Q: What does r2SCAN + spin-orbit coupling give for Lu2Pt (space group Pnma) (r2SCAN structure, axes b < a < c)?
A: The mean Fermi velocity is 2.24 ×10⁵ m/s.

Task: estimate the DFT-HSE06 result for CrB-type SiSr (crystal structure from r2SCAN, cell edges c, a, b in order of increasing length).
Answer: mean Fermi velocity 5.27 ×10⁵ m/s

Q: What does LAK give for ullmannite-type PdSSb (cell and coordinates from the r²SCAN meta-GGA)?
A: The mean Fermi velocity is 4.42 ×10⁵ m/s.

Q: What does LAK give for Cs<sub>5</sub>Hg<sub>19</sub> (space group No. 87) (cell and coordinates from the r²SCAN meta-GGA)?
A: The mean Fermi velocity is 4.60 ×10⁵ m/s.

Q: What does DFT-HSE06 give for Be<sub>5</sub>Hf (space group No. 191) (cell and coordinates from the r²SCAN meta-GGA)?
A: The mean Fermi velocity is 6.15 ×10⁵ m/s.

Task: estimate the DFT-HSE06 result for BaP<sub>2</sub>Pd<sub>2</sub> (space group No. 123) (cell and coordinates from the r²SCAN meta-GGA).
Answer: mean Fermi velocity 10.2 ×10⁵ m/s

Task: estimate the DFT-HSE06 result for Nb<sub>7</sub>P<sub>4</sub> (space group No. 12) (relaxed using the r2SCAN functional, b the shortest axis and a the longest).
Answer: mean Fermi velocity 3.59 ×10⁵ m/s

Task: estimate the DFT-HSE06 result for Cu3Au-type Au<sub>3</sub>Li (cell and coordinates from the r²SCAN meta-GGA).
Answer: mean Fermi velocity 11.9 ×10⁵ m/s

Q: What does LAK give for C16 RhZr<sub>2</sub> (cell and coordinates from the r²SCAN meta-GGA) (remark: the lattice has imaginary phonons at 295 K in one or more functionals)?
A: The mean Fermi velocity is 2.97 ×10⁵ m/s.

Task: estimate the LAK result for Au<sub>5</sub>InK<sub>3</sub> (space group No. 74) (crystal structure from r2SCAN, cell edges a, c, b in order of increasing length).
Answer: mean Fermi velocity 5.62 ×10⁵ m/s

Q: What does LAK give for ScNiSi3 (space group Cmmm) (r2SCAN structure, axes c < a < b)?
A: The mean Fermi velocity is 7.07 ×10⁵ m/s.

Q: What does LAK give for BaGa<sub>4</sub> (space group No. 139) (cell and coordinates from the r²SCAN meta-GGA)?
A: The mean Fermi velocity is 9.19 ×10⁵ m/s.

Q: What does DFT-PBEsol give for Tl (space group Im-3m) (r2SCAN structure) (remark: the lattice has imaginary phonons at 295 K in one or more functionals)?
A: The mean Fermi velocity is 13.4 ×10⁵ m/s.

Task: estimate the DFT-PBEsol result for B2 RuSi (cell and coordinates from the r²SCAN meta-GGA).
Answer: mean Fermi velocity 11.4 ×10⁵ m/s

Task: estimate the DFT-PBEsol result for Pd<sub>5</sub>Sr (space group No. 191) (cell and coordinates from the r²SCAN meta-GGA).
Answer: mean Fermi velocity 4.33 ×10⁵ m/s

Task: estimate the LAK result for Ni<sub>2</sub>SbTe<sub>2</sub> (space group No. 194) (cell and coordinates from the r²SCAN meta-GGA) (remark: without dispersion, so weakly bound layers or chains may lie too far apart).
Answer: mean Fermi velocity 5.40 ×10⁵ m/s

Task: estimate the r2SCAN + spin-orbit coupling result for A15 InNb<sub>3</sub> (cell and coordinates from the r²SCAN meta-GGA) (remark: the lattice has imaginary phonons at 295 K in one or more functionals).
Answer: mean Fermi velocity 2.88 ×10⁵ m/s

Task: estimate the DFT-HSE06 result for SiSrZn (space group No. 194) (cell and coordinates from the r²SCAN meta-GGA).
Answer: mean Fermi velocity 4.23 ×10⁵ m/s

Task: estimate the DFT-HSE06 result for Ge<sub>2</sub>N<sub>2</sub>Sr<sub>3</sub> (space group No. 11) (r2SCAN-optimized geometry with lattice parameters b < a < c).
Answer: mean Fermi velocity 6.39 ×10⁵ m/s

Q: What does DFT-r2SCAN give for sudburyite (PdSb) (space group P63/mmc) (r2SCAN structure)?
A: The mean Fermi velocity is 9.82 ×10⁵ m/s.

Task: estimate the LAK result for AgAuCd<sub>2</sub> (space group No. 225) (cell and coordinates from the r²SCAN meta-GGA) (remark: the lattice has imaginary phonons at 295 K in one or more functionals).
Answer: mean Fermi velocity 15.2 ×10⁵ m/s

Task: estimate the DFT-r2SCAN result for P<sub>2</sub>Ti (space group No. 62) (r2SCAN-optimized geometry with lattice parameters b < a < c).
Answer: mean Fermi velocity 4.08 ×10⁵ m/s

Task: estimate the DFT-HSE06 result for AlCaPt (space group No. 62) (r2SCAN-optimized geometry with lattice parameters b < a < c).
Answer: mean Fermi velocity 6.79 ×10⁵ m/s

Task: estimate the DFT-HSE06 result for β-brass (CuZn) (cell and coordinates from the r²SCAN meta-GGA).
Answer: mean Fermi velocity 16.6 ×10⁵ m/s

Q: What does DFT-PBEsol give for ThCr2Si2-type SrCo2Si2 (space group I4/mmm) (r2SCAN structure)?
A: The mean Fermi velocity is 4.97 ×10⁵ m/s.

Q: What does DFT-HSE06 give for La4Al5Br2 (space group Cmmm) (r2SCAN structure, axes c < a < b)?
A: The mean Fermi velocity is 3.99 ×10⁵ m/s.

Q: What does DFT-r2SCAN give for LaPdSn (space group P-62m) (r2SCAN structure)?
A: The mean Fermi velocity is 4.14 ×10⁵ m/s.

Q: What does LAK give for CaCdPt (space group No. 62) (r2SCAN-optimized geometry with lattice parameters b < a < c)?
A: The mean Fermi velocity is 7.29 ×10⁵ m/s.

Task: estimate the DFT-PBEsol result for Pt<sub>8</sub>Ti (space group No. 139) (cell and coordinates from the r²SCAN meta-GGA).
Answer: mean Fermi velocity 5.15 ×10⁵ m/s

Q: What does LAK give for BiO<sub>4</sub>Pd<sub>2</sub> (space group No. 2) (r2SCAN-relaxed structure, a < b < c) (remark: it has a gap, or nearly one, in some functional, so may be no metal)?
A: The mean Fermi velocity is 1.49 ×10⁵ m/s.

Task: estimate the r2SCAN + spin-orbit coupling result for Ag (space group Fm-3m) (r2SCAN structure).
Answer: mean Fermi velocity 15.1 ×10⁵ m/s

Task: estimate the DFT-HSE06 result for A15 Mo3Sn (space group Pm-3n) (r2SCAN structure).
Answer: mean Fermi velocity 6.91 ×10⁵ m/s